Simulation summary

When Li$_{4}$Mg$_{2}$Pd$_{3}$Si$_{3}$ (space group P3m1, trigonal) is calculated with r2SCAN, for the best-conducting or the mean polarisation, the energy of the lowest plasmon for the best-conducting or the mean polarisation is 2.43 eV.